Calculated properties

Within r2SCAN, Bi2 K3 O12 P3 (space group C2/c, No. 15) is found to have a second-order elastic constant C11 of 99.1 GPa, a second-order elastic constant C12 of 29.7 GPa, a second-order elastic constant C13 of 40.9 GPa, a second-order elastic constant C22 of 115 GPa, a second-order elastic constant C23 of 26.3 GPa and a second-order elastic constant C33 of 112 GPa. C16H20Br4CdN6O8 (space group P-1, No. 2) was studied in r²SCAN+rVV10, where its second-order elastic constant C11 equals 66.4 GPa, its second-order elastic constant C12 equals 27.2 GPa, its second-order elastic constant C13 equals 15.8 GPa, its second-order elastic constant C22 equals 28.0 GPa, its second-order elastic constant C23 equals 15.6 GPa and its second-order elastic constant C33 equals 34.4 GPa. RbVF4 (space group Cmmm) was studied in r²SCAN+U, where its second-order elastic constant C44 equals 1.5 GPa, its second-order elastic constant C55 equals 1.9 GPa and its second-order elastic constant C66 equals 40.5 GPa. Cu8 Zn1 (space group I4/mmm, No. 139) was studied in r2SCAN, where its second-order elastic constant C11 equals 255 GPa, its second-order elastic constant C12 equals 77.3 GPa, its second-order elastic constant C13 equals 139 GPa, its second-order elastic constant C33 equals 193 GPa, its second-order elastic constant C44 equals 87.4 GPa and its second-order elastic constant C66 equals 26.6 GPa. C11H15NO2 (space group P21, No. 4) was studied in r²SCAN+rVV10, where its second-order elastic constant C11 equals 17.5 GPa, its second-order elastic constant C12 equals 9.4 GPa, its second-order elastic constant C13 equals 10.9 GPa, its second-order elastic constant C22 equals 37.9 GPa, its second-order elastic constant C23 equals 5.8 GPa and its second-order elastic constant C33 equals 23.8 GPa. Within r2SCAN, Sc3 Zn8 Zr1 (space group P3m1, No. 156) is found to have a second-order elastic constant C11 of 181 GPa, a second-order elastic constant C12 of 54.3 GPa, a second-order elastic constant C13 of 53.2 GPa, a second-order elastic constant C33 of 175 GPa, a second-order elastic constant C44 of 60.7 GPa and a second-order elastic constant C14 of -1.8 GPa. Pt1 Ta1 Zr2 (space group P4/mmm, No. 123) was studied in r2SCAN, where its second-order elastic constant C11 equals 190 GPa, its second-order elastic constant C12 equals 179 GPa, its second-order elastic constant C13 equals 126 GPa, its second-order elastic constant C33 equals 194 GPa, its second-order elastic constant C44 equals 71.3 GPa and its second-order elastic constant C66 equals 68.5 GPa. Within r²SCAN+rVV10, S2 Se3 Sr6 Te1 (space group C2/m, No. 12) is found to have a second-order elastic constant C11 of 104 GPa, a second-order elastic constant C12 of 16.3 GPa, a second-order elastic constant C13 of 18.6 GPa, a second-order elastic constant C22 of 85.2 GPa, a second-order elastic constant C23 of 38.0 GPa and a second-order elastic constant C33 of 82.5 GPa. HTT La2NiO4 was studied in r²SCAN+U, where its second-order elastic constant C11 equals 293 GPa, its second-order elastic constant C12 equals 62.9 GPa, its second-order elastic constant C13 equals 110 GPa, its second-order elastic constant C33 equals 289 GPa, its second-order elastic constant C44 equals 74.3 GPa and its second-order elastic constant C66 equals 56.5 GPa. As2 Ca2 Mn1 (space group Ibam, No. 72) was studied in r2SCAN, where its second-order elastic constant C11 equals 65.3 GPa, its second-order elastic constant C12 equals 52.3 GPa, its second-order elastic constant C13 equals 36.5 GPa, its second-order elastic constant C22 equals 91.8 GPa, its second-order elastic constant C23 equals 27.1 GPa and its second-order elastic constant C33 equals 103 GPa. Within r2SCAN, Bi1 Cu1 O8 W2 (space group P-1, No. 2) is found to have a second-order elastic constant C24 of 2.2 GPa, a second-order elastic constant C25 of 9.9 GPa, a second-order elastic constant C26 of -38.6 GPa, a second-order elastic constant C34 of 8.5 GPa, a second-order elastic constant C35 of -13.9 GPa and a second-order elastic constant C36 of -20.3 GPa. Within r²SCAN+U, Mg1 Ni2 O4 (space group Cm, No. 8) is found to have a second-order elastic constant C11 of 301 GPa, a second-order elastic constant C12 of 137 GPa, a second-order elastic constant C13 of 112 GPa, a second-order elastic constant C22 of 281 GPa, a second-order elastic constant C23 of 115 GPa and a second-order elastic constant C33 of 304 GPa.